Tl3OAt (P63/mmc); r2SCAN; calculated widest gap near the Fermi level: 1.507 eV; calculated gap between filled and empty levels: 1.507 eV
Heusler TiCo2Al (Fm-3m), W substituting for Ti, 1 in 8; r2SCAN; lattice constant a: 5.812 Å; mean distance from the doped site to its 8 nearest neighbours: 2.495 Å; change in volume per atom: 0.663 %
InAuNiSn (C2/m), (010) surface, 4.1 Å film; HSE06; work function: 4.34 eV
Sc2Ru4GaAl (P4/mmm), neutral Ru_{Sc} (site 1 of 2), pure-element reservoirs, 32-atom supercell; PBEsol; defect formation energy: 1.71 eV
Ca3Au2Zn2Sb4 (P-3m1), Lu_{Ca} (12-fold site), site fraction 1/9; HSE12s; density of states within about 0.4 eV of the Fermi level: 0.231 states/eV per atom
Ru4Zn2GaGe (P4/mmm), Al_{Ge}, site fraction 1/4; HISS; density of states within about 0.4 eV of the Fermi level: 0.754 states/eV per atom
PbSnSTe (P21/m), (010) slab, 8.6 Å slab; HSE06; surface energy: 0.13 J/m²
CsNa2H2F (Immm), (010) slab, 11.5 Å slab; PBEsol+D3; electron affinity: 0.70 eV
V3W (Fm-3m); r2SCAN; lattice constant a: 6.058 Å
Ca5Mg (P-6m2), (11-20) slab, 3.8 Å slab; r2SCAN+D3(BJ)-ATM; calculated band gap: 0.00 eV
D0c Pt3Al, Ta_{Pt} (site 1 of 2), site fraction 1/24; HSE06; substitution energy: -0.70 eV
Pt5Ni3Cu8 (C2/m); HISS; density of states within about 0.4 eV of the Fermi level: 0.320 states/eV per atom
Ti2VO6 (P42/mnm); r2SCAN; largest spin moment on one atom: 0.934 μB
GdTlS2 (R-3m); PBEsol; largest spin moment on one atom: 6.922 μB
Zr4Zn6AlSn5 (Fmmm); r2SCAN; density: 7.502 g/cm³; mean distance to the nearest neighbour: 2.923 Å; lattice constant a: 8.472 Å; lattice constant b: 8.624 Å; lattice constant c: 16.70 Å; mean distance from Al to its 12 nearest neighbours: 2.987 Å
ZrTiNi2InSb (Fdd2); PBEsol; energy of mixing from Ti2Ni2InSb and Zr2Ni2InSb in the I-42d structure: 15.04 meV/atom
Sr6SiGeO2 (Pmn21); rMS-RPBEl (remark: doubtful: it includes the strain energy of another functional's geometry); energy of mixing from Sr3SiO and Sr3GeO in the Pnma structure: 0.060 meV/atom
Sr2Cu3O5 (Cmmm); r2SCAN+SOC; density of states within about 0.4 eV of the Fermi level: 0.254 states/eV per atom
Mg9In4 (I4/m); optB88-vdW; density of states within about 0.4 eV of the Fermi level: 0.381 states/eV per atom
Nb10Mo (C2/m); MACE-MPA-0 (machine-learned potential); lowest optical phonon at the zone centre (negative if imaginary): 119.5 cm⁻¹
Y3Sc2InN6 (P2/m); r2SCAN; lattice constant a: 4.750 Å; lattice constant b: 4.722 Å; lattice constant c: 7.526 Å
BaO8Cl2 (Fddd), neutral H_{i}, periodic cell with 44 atoms; DD-RSH-CAM; calculated gap between filled and empty levels: 6.169 eV; net spin moment of the cell: 1 μB; largest spin moment on one atom: 0.344 μB
CuPS (Pnma), (010) slab, 7.1 Å slab; HSE06 (remark: doubtful: it includes the strain energy of another functional's geometry); surface energy: 0.54 J/m²
FePt4 (I4/m), (100) slab, 9.2 Å slab; r2SCAN; net moment: 0.93 μB per atom
Ag3Al (C2/m), Ga_{Al}, site fraction 1/8; PBEsol; density of states within about 0.4 eV of the Fermi level: 0.281 states/eV per atom
LiLa2NbO6 (P21/c), (010) surface, 8.6 Å film; PBEsol; electron affinity: 2.30 eV
VNi3Se4 (P-43m), Cr_{Ni}, site fraction 1/12; BEEF-vdW (remark: doubtful: it includes the strain energy of another functional's geometry); substitution energy: 0.25 eV
Sc6BiSb2Se3 (C2/m); PBEsol; longitudinal speed of sound in a polycrystal: 4.813 km/s; transverse speed of sound in a polycrystal: 2.747 km/s; elastic Debye temperature: 323.5 K
YInSe2 (R-3m); PBEsol; shear modulus (Hill average): 25.39 GPa; Young's modulus (Hill average): 63.54 GPa; elastic constant C11: 74.37 GPa; elastic constant C12: 19.96 GPa; elastic constant C13: 28.89 GPa; elastic constant C33: 80.67 GPa
PdPt3Se8 (R-3); PBEsol; longitudinal speed of sound in a polycrystal: 4.212 km/s; transverse speed of sound in a polycrystal: 1.904 km/s; elastic Debye temperature: 238.6 K
TiW4Si10 (I4/mmm); MS-B86bl (remark: doubtful: it includes the strain energy of another functional's geometry); energy of formation: -0.32 eV per atom
LiBaInCl6 (P312), neutral H_{i}, pure-element reservoirs, 27-atom supercell; PBEsol; defect formation energy: 1.50 eV